## Sn4Ge4TeSSe6 (space group Pm)
r2SCAN results
volume: 26.4 Å³/atom

## Tl2ReCl2Br4 (space group C2/m)
HSE06 results
remark: not the ground state
volume: 31.4 Å³/atom

## La3LuCr4C2Si4 (space group Amm2)
HSE06 results
volume: 17.6 Å³/atom

## Ti2Pt2Pd (space group P4/mbm)
PBEsol results
volume: 15.6 Å³/atom

## Pb2SnSeTe2 (space group P3m1)
HSE06 results
volume: 32.0 Å³/atom

## Zr5Se2S2 (space group C2/m)
PBEsol results
volume: 20.6 Å³/atom

## La3GaC (space group C2/m)
SevenNet-0 (machine-learned potential) results
remark: doubtful: it relaxed to a cell whose proportions differ from the given one's by over 8%
volume: 27.6 Å³/atom

## Li4La3SbO8 (space group I4mm)
r2SCAN results
volume: 14.1 Å³/atom

## Ca2CdI6 (space group P-31m)
r²SCAN+rVV10 results
volume: 38.9 Å³/atom

## La2Y4Sn3N2 (space group I-4m2)
r2SCAN results
volume: 26.7 Å³/atom

## Rh3Co3Al2 (space group Pm)
PBEsol results
volume: 12.4 Å³/atom

## Sb4S3Se3 (space group Pmc21)
SevenNet-0+D3(BJ) (machine-learned potential) results
volume: 24.2 Å³/atom